Computed values

r2SCAN meta-GGA run on V2ThYSi2(001) surface (#99) finished: surface energy = 0.82 J/m²
r2SCAN+D4 run on ThNF(103) surface (#129) (remark: perhaps lowered by a distortion) finished: surface energy = 0.87 J/m²
r2SCAN+rVV10 run on YLiS2 (#166) finished: formation energy per atom = -2.14 eV per atom
PBEsol run on Si: the Si(001) surface with 3 Ge and 2 H added, and 1 Si removed, structure 2296ab finished: energy difference ΔE with respect to the starting configuration = -0.34 eV
r2SCAN meta-GGA run on ZrIr5AuAl3 (P4/mmm), (113) surface finished: work function Φ = 4.61 eV
r2SCAN+rVV10 run on Al2Li2TeO7 (#155) finished: hole effective mass in the heaviest direction = 4.68 m_e, VB1–VB2 splitting at the VBM = 0.30 eV, minimum interband spacing to the next-higher band over near-edge electron states = 3.29 eV, smallest separation ΔE_min to the next band for near-edge hole states = 0.04 eV
HSE06 hybrid DFT run on GaTl3S3 (#14) finished: calculated energy gap = 2.18 eV
r2SCAN+rVV10 run on half-Heusler BiPdLu(110) surface finished: work function Φ = 3.80 eV
r2SCAN+rVV10 run on ZnAg2Cl4 (#227) finished: magnetic moment = 0.00 μB per atom
HSE06 with spin-orbit coupling run on WB2P4 (P63mc) finished: HSE06 energy gap without minus with spin-orbit interaction = 0.00 eV
r2SCAN+rVV10 run on LuSI(001) surface (#59) finished: ionization potential = 6.67 eV
r2SCAN meta-GGA run on TaSn2O4Cl (#123) finished: ρ = 7.27 g/cm^3, atomisation energy per atom = 5.28 eV per atom